Computed values

At the r²SCAN+rVV10 level, a van der Waals stack of two identically oriented BN monolayers in the Ab Bc arrangement (at -2% biaxial strain, sites lettered from the bottom, anions in capitals) (remark: not checked against measurements) shows an interlayer distance between facing atomic planes of 3.287 Å, a potential step ΔV (upper minus lower vacuum) of 104.2 mV, an interlayer C-mode frequency (rigid-layer approximation) of 35.4 cm-1, a rigid-layer LBM frequency of 87.9 cm-1, a ⟨φ⟩_top − ⟨φ⟩_bottom (layer averages of the electrostatic potential at the atoms) of 102.0 mV and an interlayer electron transfer (bottom to top) of -2.74 ×10¹² cm⁻².
At the B3LYP-D4/C-PCM level, the intermediate in the aqueous oxidation of the In-N bond of In(OH)2(H2O)-NH2 (a cluster model of InN) by H2O2 (3 further explicit waters, etchant at 1 mol/L, multistep oxidation; at this point: with the bond whole and a new group other than water on the metal) shows an In–N distance to the leaving group of 2.278 Å.
At the r²SCAN level, an In atom (with a share of the trapped electrons; neighbours O at 2.10, 2.18 and 2.20 Å; nearest metal Zn at 2.66 Å; 2.08 Å from the defect) at an O vacancy (charge 0; the missing O was bonded to 2 Ga and 1 Zn; nearest metals In at 2.1 Å, Zn at 2.1 Å, Ga at 2.2 Å, Ga at 2.9 Å and In at 3.2 Å) in amorphous InGaZnO4 (remark: not checked against measurements; a learned potential made the glass; with the core hole its sign may differ) shows an In 1s binding energy shift in the initial-state approximation, relative to the In mean in the pristine film of -0.06 eV and a defect-induced initial-state shift in the In 1s binding energy of the same atom of -0.45 eV.
At the r²SCAN+rVV10 level, a surface Si atom (bonded to 3 Si, and to N of the adsorbate; 0.4 Å below the adsorbate-free surface's top heavy atom; one of 2 alike) beside intact adsorbed HfCp(NMe2)3 on unpassivated silicon (100) in the p(2×2) tilted-dimer structure (coverage 0.85 per nm²) (remark: partly dissociated, with a bond stretched by over 18%) shows a minimum bond distance r_min(Si–Si) of 2.33 Å, a maximum bond distance r_max(Si–Si) of 2.37 Å and a surface–adsorbate Si–N bond length of 1.86 Å.